First-principles data

At the PET-MAD-S 1.6 (machine-learned potential) level, Al3 N8 Sc5 (P-6m2, #187) (P-6m2 ordering, 25% unlike pairs) shows a volume of 12.1 Å³/atom. According to DFT (r2SCAN), O6 Ru1 Sr2 Zr1 (I4/m, #87) (under biaxial strain of +3.6% in the (001) plane) has a strain normal to the (001) plane of -2.097 %. At the DFT (r2SCAN) level, Ag2 Cu1 Sn1 (P3m1, #156) (external pressure of 7.5 GPa) shows a lattice constant a of 2.987 Å, a lattice constant c of 8.713 Å, a density of 9.815 g/cm³, a mean distance to the nearest neighbour of 2.692 Å, a shortest distance from Ag to its first shell of neighbours of 2.623 Å and a longest distance from Ag to its first shell of neighbours of 2.987 Å. According to MS2, C3 Si5 (Cm, #8) has a density of states within about 0.2 eV of the Fermi level of 0.093 states/eV per atom.